Calculated properties

At the r²SCAN+rVV10 level, talc (Mg3Si4O10(OH)2) in P-1 (for T = 300 K) shows a median relaxation time τ of the heat carriers in the most thermally resistive direction of 28 ps.

According to r²SCAN+U, BiCoF6 in P-1 has a calculated bandgap of 1.87 eV.

At the r²SCAN with HSE06 band edges level, interstitial Nb in tetragonal YNbO4 in I41/a shows a (+/0) thermodynamic transition level above the valence band edge of 4.38 eV, a (+/0) thermodynamic transition level below the conduction band edge of 1.08 eV, a (0/−) thermodynamic transition level above the valence band edge of 4.64 eV and a (0/−) thermodynamic transition level below the conduction band edge of 0.82 eV.

At the r²SCAN+SOC level, MnRh5 in P4/mmm shows a Mn orbital moment for magnetization along the c axis of 0.019 μ_B and a manganese orbital moment m_orb for S ∥ a of 0.029 μ_B.

According to r²SCAN+SOC, Sc4CoRh2 in R-3m has a cobalt orbital moment m_orb for S ∥ a of 0.048 μ_B, a m_orb(Co) for M ∥ [0.50 1 0.27] of 0.048 μ_B and a m_orb(Rh) for M ∥ [0.50 1 0.27] of 0.004 μ_B.

At the r²SCAN+rVV10 with HSE06 band edges level, a La(Ba) center in laurionite-type Ba(OH)I (under the most favorable growth conditions for the defect) (remark: further charges may be stable) shows a charge-state +1 formation energy (EF at the VB maximum) of -1.50 eV.

According to HSE06, a random alloy of CuIn0.125B0.875Se2 in I-42d has a calculated band gap bowing parameter of 0.40 eV.

According to r²SCAN, a Vac(Zn)^0 center in Sr2Cu2ZnO2S2 in I4/mmm (Zn-rich conditions) (remark: ends as Cu on Zn's site, 4.9 Å from a vacancy of Cu) has a formation energy of 1.03 eV.